Computed values

α-quartz SiO₂(0001) surface with a coverage of 9.7 F per nm², etch step (*O)2SiF2 + Cl2(g) → (*O)SiClF2 + *OCl (Cl2 breaking the Si-O back bond), surface unit cell of 1.44 nm²
functional: transition-state theory on ωB97M-V//r²SCAN+rVV10 with a CCSD(T) cluster correction
remark: r2SCAN+rVV10 missed its lab check on barriers; a lower path may exist
lg(r/s⁻¹) per free surface site at 25 °C, starting from the gas at a pressure of 1 Torr: -50.9
lg(r/s⁻¹) per free surface site at 250 °C, starting from the gas at a pressure of 1 Torr: -28.2
lg(r/s⁻¹) per free surface site at 600 °C, starting from the gas at a pressure of 1 Torr: -16.0
base-10 logarithm of the forward rate constant in s⁻¹ at 25 °C, with the adsorbed state as the initial state: -43.9
base-10 logarithm of the forward rate constant in s⁻¹ at 250 °C, with the adsorbed state as the initial state: -20.2